Q: What does r²SCAN give for monoclinic ordered Si0.75Ge0.25C [Cm] (Cm ordering, 33% unlike pairs)?
A: The V/N is 11 Å3/atom.

Task: estimate the AM05 result for monoclinic HfTi2PdNi3P4 [Pm] ((001) plane strained biaxially by +2%, remaining dimensions unchanged).
Answer: density of states within about 0.4 eV of the Fermi energy 0.410 states/eV per atom

Task: estimate the LDA (VWN) result for orthorhombic ScPdGa [Pnma].
Answer: density of states within about 0.4 eV of the Fermi energy 0.554 states/eV per atom

Q: What does PET-OMAD-S (machine-learned potential) give for monoclinic CdZn4S2Te3 [Cm]?
A: The V/N is 25 Å3/atom.

Task: estimate the MACE-MPA-0 (machine-learned potential) result for MnCoGe [P63/mmc] (-2.25% uniaxial strain along [11-20]).
Answer: V/N 12 Å3/atom

Task: estimate the optB86b-vdW result for tetragonal MgSc4Al5 [P4/mmm] (+1.5% isotropic strain within the (001) plane).
Answer: theoretical energy band gap 0.0 eV

Task: estimate the LDA result for orthorhombic BaMn2N3 [Cmcm] (remark: doubtful: it includes the strain energy of another functional's geometry).
Answer: E_form -1.1 eV atom⁻¹

Q: What does r²SCAN give for In5B2P5As2 [Imm2]?
A: The mass density is 4.882 g/cm3, the mean NN distance is 2.380 Å, the lattice parameter along the a axis is 3.864 Å, the length of lattice vector b is 3.884 Å, the lattice parameter c is 40.80 Å and the average distance from the B site to its 4 nearest neighbors is 2.199 Å.

Task: estimate the HSE06 result for SmAuGe [Cmc21].
Answer: magnetization M 0.0 μB/atom

Task: estimate the GGA-PBEsol result for monoclinic Ge6SnSi3C6 [Pm] (+1% isotropic strain within the (001) plane) (remark: doubtful: the gap is so narrow that the bands may be inverted).
Answer: hole effective mass (harmonic mean over directions) 0.460 m0

Task: estimate the HISS result for tetragonal Sc2Ir4SnGe [P4/nmm] (remark: doubtful).
Answer: density of states within about 0.4 eV of the Fermi energy 0.110 states/eV per atom

Q: What does GGA-PBEsol give for a two-dimensional (2D) nanosheet of BiSb3SeTe5 (in-plane uniaxial ε = +4%, ⊥ shortest lattice translation)?
A: The hole effective mass (harmonic mean over directions) is 0.338 m0, the elastic strain energy is 8.376 meV per atom and the uniaxial stress (tension positive) is 2.136 N/m.